Computed values

## KAgN2S6 (space group R3m)
r²SCAN+SOC results
cell volume per atom: 22.3 Å³/atom

## InScSeTe2 (space group R-3m)
rVV10 results
remark: without LO-TO splitting
highest phonon wavenumber at q = 0 (without LO–TO splitting): 221 cm⁻¹

## Li4SnSiS6 (space group Cm)
GGA-PBEsol results
VRH shear modulus G: 14.61 GPa
VRH Young's modulus: 38.47 GPa
Hill-averaged Poisson ratio: 0.317
polycrystalline longitudinal sound velocity: 4.699 km s⁻¹
polycrystalline transverse sound velocity: 2.433 km s⁻¹

## Ga2Al2AsBi3 (space group P3m1)
PET-OMat-S (machine-learned potential) results
VRH shear modulus G: 22.37 GPa
VRH Young's modulus: 56.44 GPa
elastic stiffness c11: 71.14 GPa
elastic stiffness c12: 29.03 GPa
elastic stiffness c13: 17.02 GPa
elastic stiffness c33: 86.40 GPa

## Hf2PdAg (space group Fm-3m)
r²SCAN results
cell volume per atom: 18.7 Å³/atom

## Tl2SiSe3 (space group P-1), -2.4% biaxial strain parallel to (001)
GGA-PBEsol results
remark: without LO-TO splitting
highest phonon wavenumber at q = 0 (without LO–TO splitting): 446 cm⁻¹

## CsSrBiBr6 (space group P312), +1.6% biaxial strain parallel to (11-20)
r²SCAN results
calculated band gap E_g: 4.05 eV

## Mg2PtO4 (space group Pbam)
GGA-PBEsol results
remark: doubtful
harmonic mean of the directional hole effective masses: 2.968 mₑ

## PbSn4SeTe4 (space group I4mm), +3% biaxial strain in the (100) plane
LDA results
cell volume per atom: 31.3 Å³/atom

## chalcopyrite ZnGeAs2 (space group I-42d), +3.6% biaxial strain in the (110) plane
HSE results
calculated smallest valence-to-conduction band gap at the same k-point: 0.451 eV
elastic strain energy: 26.22 meV/atom
average of the two in-plane principal stresses (tension taken as positive): 4.884 GPa
observed: unstrained ZnGeAs2 (chalcopyrite, I-42d): band gap = 1.15 eV (300 K)

## RbScTe2 (space group P6_3/mmc)
BEEF-vdW results
calculated smallest valence-to-conduction band gap at the same k-point: 1.402 eV

## Mn6Ga2SnSi3 (space group Cmmm)
GGA-PBEsol results
DOS within ~0.4 eV of E_F: 0.820 states/eV per atom
spin polarisation of the electronic states near the Fermi level: -49.97 %
VRH shear modulus G: 44.93 GPa
VRH Young's modulus: 123.4 GPa
maximum phonon frequency at Γ (simulation cell): 357.2 cm⁻¹
maximum spin magnetic moment on a single atom: 1.801 μ_B